Calculated properties

* hydroxylated α-cristobalite SiO2(101) (single silanols, 4.9 OH/nm²), band of the twist of CH2 bonded to C and Si (mixed with the rock of CH3 bonded to C; the higher in wavenumber of 2 such; one mode per cell) at the reacting site after the step O-H* + Si(nPr)(OMe)3 → O-Si(nPr)(OMe)2* + MeOH, lateral cell size 1.6 nm²: PBEsol (remark: not checked against measurements; the product may have lower forms; rough, from few k-points) in-plane IR intensity per cell (x + y) 7.4 km/mol
* the reaction chain-C6* → 2 CCC* on Si-terminated CoSi2(111), chain-C6: a chain of bare carbon atoms: harmonic transition-state theory on optB88-vdW//rev-vdW-DF2 (remark: the same calculation in rev-vdW-DF2 missed its lab check on barriers; the surface itself rearranges; a much lower path may exist) log₁₀ of the forward rate constant kf (s⁻¹) at 200 °C -7.6, log₁₀ of the forward rate constant kf (s⁻¹) at 300 °C -3.8, log₁₀ of the forward rate constant kf (s⁻¹) at 400 °C -1.1, log10 kb (s⁻¹ per site, unit coverages) at 300 °C 6.3
* isolated system of one neutral bromine atom and one neutral cesium atom, collision: head-on, energy: CM frame, electronic state: lowest found: scalar-relativistic r²SCAN (remark: not checked against measurements) classical turning point at 1000 eV 0.690 Å, classical turning point at 3000 eV 0.484 Å
* reaction 5 Al(CH3CH(CH2)CH3)3(g) + TaF5(g) → Ta(s) + 5 Al(CH3CH(CH2)CH3)2F(g) + 5/2 CH3CH(CH3)CH3(g) + 5/2 CH3C(CH2)CH3(g): ωB97M-V with measured sublimation enthalpies (remark: this method missed its lab check) 298 K reaction enthalpy -1.93 eV
* activated complex in the gas-phase protolytic reaction between SiH2I2 and CH3OH that yields SiH2IOCH3 and HI, reaction path with 2S+1 = 1: ωB97X-D3(BJ) d(Si–I) of the breaking bond 2.89 Å, order of the breaking silicon-iodine bond from Mayer analysis 0.56, d(H–O) of the breaking bond 1.01 Å, order of the breaking hydrogen-oxygen bond from Mayer analysis 0.77, forming Si–O bond length 1.82 Å, Mayer bond index for the forming Si-O bond 0.72
* SiMe3Cl adsorbed on amorphous InGaZnO4 with 6.9 OH per nm², coverage 0.86 per nm², reacted: split into SiC3H9 (on O) and Cl (on In), 1 Si-Cl bond opened: HSE06-D3//r²SCAN+rVV10 (remark: not checked against measurements; one small patch, and a learned potential made the glass; the surface is metastable, as it has a lower form; other products may be lower) reactive adsorption energy from the gas (negative if exothermic) -1.92 eV
* O3≡Si• dangling bond near the SiO2/Si(001) interface, 3.1 Å into the amorphous SiO2 from interface 1, total charge +1, reaction: Si-H + H on an anion → bare Si + H2: HSE06 (remark: one path at one site in one model; the H2 is bound to the site; this method missed its lab check) ΔEIS relative to a lone neutral dangling bond, H2 gas and a hole at Ev of Si -1.33 eV, energy at the top of the reaction barrier, taking an isolated uncharged dangling bond plus free H2 plus a hole at the silicon valence-band top as zero -0.19 eV, energy of the final state with respect to the bare neutral dangling bond, a free H2 molecule and a hole at the silicon valence band maximum -0.41 eV
* EI fragmentation Fe(CO)3(NH3) + e⁻ → [CO]⁺ + Fe(CO)2(NH3) + 2e⁻ (gas phase): r²SCAN-D4//ωB97X-D3(BJ) (remark: not checked against measurements) thermodynamic energy threshold E_thr at 0 K 15.66 eV
* W (space group Pm-3n), Co on W's site, the lowest of the inequivalent sites: RPBE on r²SCAN geometries local magnetic moment on Co 0.57 μB
* electron-impact fragmentation of PO2F gas into the cation PO2⁺ and the atomic anion F⁻: r²SCAN-D4//ωB97X-D3(BJ) (remark: not checked against measurements) thermodynamic energy threshold E_thr at 0 K 12.62 eV
* Si, Fe_{i}, most stable geometry for each charge state: DD-r²SCAN relaxation volume of the defect with charge 0 0.7 Å^3, biaxial strain coefficient of the formation energy, (001) plane, tensile strain positive, charge state q = 0 -5 meV/%, strain derivative of the defect formation energy under uniaxial tension along [110], charge state 0 -2 meV/%
* β-Si3N4, Ta_{i}, charge +1, spin 1, about S6 symmetry, nucleus: Si with 4 N at 1.72 to 1.76 Å, 3.48 Å from the atom with the most spin, mean of 6 alike: PBEsol on HSE06 geometries Voronoi spin population of the atom 0.007 electrons
* In-doped wurtzite AlN with In on 8.33% of cation sites, single-domain, fully relaxed Al44In4N48 supercell, one special quasi-random structure: PBEsol (remark: not checked against measurements) stiffness coefficient C11 358 GPa, stiffness coefficient C12 133 GPa, stiffness coefficient C13 105 GPa, stiffness coefficient C33 345 GPa, stiffness coefficient C44 103 GPa
* bare Pt(111) slab, reaction Hf(OtBu)4 → C16H35HfO4* + H* (by C-H scission; Hf(OtBu)4 = tetrakis(tert-butoxo)hafnium), surface cell area 1.67 nm², p = 10 Pa: transition-state theory on r²SCAN+rVV10 (remark: this method missed its lab check on sticking probabilities; assumes that the H is carried off; its electronic state is in doubt) log10 of the net rate per site in s⁻¹ at 150 °C, ignoring competing reactions 4.1, log10 of the net rate per site in s⁻¹ at 250 °C, ignoring competing reactions 4.0, log10 of the net rate per site in s⁻¹ at 350 °C, ignoring competing reactions 4.0, log10 of the net rate per site in s⁻¹ at 450 °C, ignoring competing reactions 4.0
* tetragonal (P4mm) PbTiO3(001) sandwiched between SrO-terminated SrRuO3(001) electrodes under short-circuit conditions, 17 cation layers, TiO2-terminated, -1% biaxial strain, cubic perovskite SrRuO3 strained to match the film, abrupt interfaces, single domain: LDA on r²SCAN+rVV10 geometries (remark: not checked against measurements; sensitive to spin; carriers spilled into the film in r2SCAN+rVV10, so barriers and fields reflect a pinned band edge, not the interface) normal component of the electric field within the film (negative if directed against the polarisation) -4.4 MV/cm
* abstraction reaction WCl5 + CH3 → WCl4 + CH3Cl in the gas phase: transition-state theory with Eckart tunneling on ωB97M-V//ωB97X-D3(BJ) (remark: not checked against measurements; strong spin-orbit coupling is left out) log₁₀ of the rate coefficient in cm³ molecule⁻¹ s⁻¹ at 100 °C in the high-pressure limit -14.1, log₁₀ of the rate coefficient in cm³ molecule⁻¹ s⁻¹ at 200 °C in the high-pressure limit -13.6, log₁₀ of the rate coefficient in cm³ molecule⁻¹ s⁻¹ at 300 °C in the high-pressure limit -13.3, log₁₀ of the rate coefficient in cm³ molecule⁻¹ s⁻¹ at 400 °C in the high-pressure limit -13.1
* amorphous In-Ga-Zn oxide (In:Ga:Zn = 2:1:1), Zn atom (neighbours O at 2.01, 2.09, 2.11, 2.16, 2.19 and 2.22 Å; nearest metal In at 2.99 Å), defect-free, quenched sample 2: r²SCAN (remark: not checked against measurements; a learned potential made the glass) initial-state ΔBE(Zn 1s) vs. the Zn mean in the defect-free film -0.37 eV
* aqueous oxidation of the Si-Si bond of Si(OSiH3)3-SiH3 (a cluster model of silicon under its native oxide) by HO2⁻, microsolvated by 3 additional H2O, c(etchant) = 1 mol/L, oxidation in multiple steps: ωB97M-V/C-PCM//B3LYP-D4 (remark: this method missed its lab check; no saddle was found, so a constrained structure stands in for it) ΔG_TS1 relative to the sum of the isolated reactants (Si–O bond making, T = 25 °C) 37.6 kJ/mol
* reaction Ru(Me-amd)2(CO)2* → Ru(CH3NC(CH3)NCH2)(Me-amd)(CO)2* + H* on Ru(0001) precovered with 5.0 H per nm², 1.59 nm² cell, Me-amd: N,N'-dimethylacetamidinate: optB88-vdW//rev-vdW-DF2 (remark: the same calculation in rev-vdW-DF2 missed its lab check on clean surfaces' barriers; the search may have missed a lower arrangement of the layer) barrier height from the adsorbed reactant to the transition state 0.79 eV, energy of the activated complex relative to the reactant in the gas phase -2.70 eV, ΔETS relative to the clean surface (gas-phase reference for both) 0.05 eV
* rutile TiO2 with 2 Ti replaced by Al and 1 oxygen vacancy in a supercell of 16 formula units, lowest arrangement found, (101) film at 0% biaxial strain, space group Fmm2, the ideal rutile cell's axes: PBEsol on r²SCAN+rVV10 geometries (remark: this method missed its lab check; functionals give different space groups; for one orientation of the dopants) ε∞ along a 6.22, high-frequency dielectric constant along b 6.22, optical-frequency dielectric constant for E ∥ c 7.68
* hydroxylated m-ZrO2(-111) with 4.5 bridging OH/nm², reaction MoCl5 → MoCl4* + Cl* at a full inhibitor layer of (dimethylamino)trimethylsilane (bound by SiMe3(NMe2) + H* → SiC3H9* + C2H7N; 3.0 per nm²), surface cell area 1.33 nm², p = 10 Pa: transition-state theory on optB88-vdW//r²SCAN+rVV10 (remark: not checked against measurements; from a constrained structure, not a true saddle; in the adsorbed product the ligand only bridges to the surface; the product can fall back, so it assumes a further step that takes 1 s; the top may be a constrained point on the way into the layer; with estimated vibrations) log10 of the net rate per site in s⁻¹ at 250 °C, ignoring competing reactions -14.5, log10 of the net rate per site in s⁻¹ at 400 °C, ignoring competing reactions -14.4, log10 of the net rate per site in s⁻¹ at 550 °C, ignoring competing reactions -14.3
* monoclinic P21/c Hf0.5Zr0.5O2 with 18.8% cation-site Gd doping and 4.69% of O sites vacant for charge compensation, fully relaxed, single Hf13Zr13Gd6O61 SQS: r²SCAN+rVV10 mean atomic charge of Gd from Bader analysis 2.20 e, mean atomic charge of Hf from Bader analysis 2.72 e, mean atomic charge of Zr from Bader analysis 2.66 e, mean atomic charge of O from Bader analysis -1.36 e
* the reaction Mo(NH2)Cl4* → Mo(HCl)(NH)Cl3* on Mo/N-terminated β-Mo2N(001): harmonic transition-state theory on rev-vdW-DF2 (remark: this method missed its lab check on barriers) log₁₀ of the forward rate constant kf (s⁻¹) at 200 °C -1.9, log₁₀ of the forward rate constant kf (s⁻¹) at 300 °C 0.8, log₁₀ of the forward rate constant kf (s⁻¹) at 400 °C 2.7, decadic logarithm of the backward rate coefficient in s⁻¹ at 300 °C 10.0
* one aluminum adatom on free-standing graphene bearing a Stone-Wales defect: rev-vdW-DF2 on r²SCAN+rVV10 geometries (remark: not checked against measurements) Eb for penetration through the sheet, from the landing site 4.34 eV
* a (001) superlattice of anatase TiO2 and SiO2, 1 and 1 cation planes in turn, stress-free, space group I-4m2, the ideal anatase cell's axes a ≤ b: LDA (remark: the same calculation in PBEsol on the r2SCAN+rVV10 structure missed its lab check) ε∞ along a 4.91, high-frequency dielectric constant along b 4.91, optical-frequency dielectric constant for E ∥ c 5.17
* GaAs, Fe_{i}, 1×10^20 uncharged defects per cm³, each with 2 unpaired electrons: r²SCAN + T-matrix and Boltzmann transport (remark: this method missed its lab check; leaves out scattering by the defect's spin or reorientation) average inverse relaxation time for phonon-defect scattering at 0.5 THz (force-constant change ΔK only) 0.025 ns⁻¹, average inverse relaxation time for phonon-defect scattering at 1 THz (force-constant change ΔK only) 0.49 ns⁻¹, average inverse relaxation time for phonon-defect scattering at 1.5 THz (force-constant change ΔK only) 4.5 ns⁻¹, average inverse relaxation time for phonon-defect scattering at 2 THz (force-constant change ΔK only) 34 ns⁻¹, average inverse relaxation time for phonon-defect scattering at 3 THz (force-constant change ΔK only) 30 ns⁻¹, average inverse relaxation time for phonon-defect scattering at 4 THz (force-constant change ΔK only) 7.2 ns⁻¹
* Cu (space group Fm-3m), Co migration by the vacancy mechanism, path: the lowest for long-range travel, on Cu's site, paired with a vacancy of Cu: RPBE (remark: a rival form or path lies close; the same calculation in PBEsol missed its lab check) volume of migration, defined as +∂Em/∂p 2.5 Å^3, strain derivative of the migration barrier for biaxial strain in the (111) plane (tensile positive), minimum over orientations -29 meV/%, biaxial strain sensitivity of the activation energy for migration, (111) plane, tension positive, signed maximum over orientations -21 meV/%, lower limit over orientations of the slope of hopping barrier versus tensile strain, uniaxial loading along [100] -59 meV/%, maximum strain derivative of the migration barrier over orientations, uniaxial stress along [100] (tensile strain positive) 24 meV/%
* InAs (space group F-43m) doped with 6.6×10²⁰ cm⁻³ Be occupying 3.7% of the In sublattice, non-SOC calculation, ordered array of charge-neutral dopants, undoped r2SCAN+rVV10 cell parameters: r²SCAN (remark: not checked against measurements) valence band maximum relative to the Fermi level in the undoped crystal with the same hole density and a uniform neutralising background 0.203 eV
* ferroelectric orthorhombic HfO2, V_{Hf}, charge -1, spin 1/2, about C1 symmetry, nucleus: Hf with 7 O at 1.98 to 2.27 Å, 4.59 Å from the atom with the most spin: HSE06 (remark: the state is in doubt; the electron may be partly the host's own; the isotropic part lacks core polarization) isotropic component of the ¹⁷⁷Hf hyperfine tensor -0.14 MHz, axial part (A∥ − A_iso)/2 of the ¹⁷⁷Hf hyperfine tensor 0.61 MHz
* one rhodium atom adsorbed on the (111) surface of rhodium already carrying 15.9 silicon atoms per square nanometer, simulation cell of 1.01 nm² in the surface plane: RPBE//rev-vdW-DF2 (remark: the same calculation in rev-vdW-DF2 missed its lab check on clean surfaces) formation energy referenced to solid Rh -0.66 eV, ΔE_ads relative to the clean surface (positive = weaker adsorption) -2.02 eV
* dissociative attachment process e + NbOF → O⁻ + NbF in the gas phase: PBE0-D3(BJ)//ωB97X-D3(BJ) (remark: not checked against measurements) thermodynamic energy threshold E_thr at 0 K 5.89 eV
* Sr2TiO4 in the Ruddlesden-Popper structure, (001) film clamped to the lattice of SrRuO3, space group I4/mmm, the ideal Ruddlesden-Popper cell's axes a ≤ b, single domain at 0 K and fixed strain: r²SCAN+rVV10 with PBEsol's Born charges and ε∞ (remark: this method missed its lab check) Tr(ε_static)/3 81.4, out-of-plane static dielectric constant 18.0, εs along a 113, static permittivity in the b direction 113, zero-frequency relative permittivity for E ∥ c 18.0